When an atomically thin sheet of germanium monosulfide (in the unit cell of GeSe) is calculated with DFT-PBEsol, the electron affinity is 3.6 eV. We ran WC on an atomically thin sheet of Sn$_{2}$CO$_{2}$ and found that its electron affinity is 6.2 eV. We ran DFT-PBEsol on a nanosheet of VReSe$_{4}$ (on the lattice of VReS4) and found that its electron affinity is 4.1 eV. When a sheet of Bi6SSe2Te6 is calculated with PBE+D3(BJ) (remark: doubtful), the electron affinity is 4.3 eV.